First-principles data

| Formula | Space group | Theory | Remark | Result |
|---|---|---|---|---|
| InBiSe4 | P2/c | MACE-MPA-0 (machine-learned potential) | - | ΔHf -0.27 eV/atom |
| Ba3Br2Cl4 | Amm2 | LDA | doubtful: it includes the strain energy of another functional's geometry | ΔHf -2.66 eV/atom |
| Zr2InN | R-3m | MACE-MPA-0 (machine-learned potential) | - | lowest zone-center optical phonon frequency (negative if imaginary) 86.58 cm-1 |
| Sc2Al | I4/mmm | r2SCAN | - | ΔHf -0.34 eV/atom |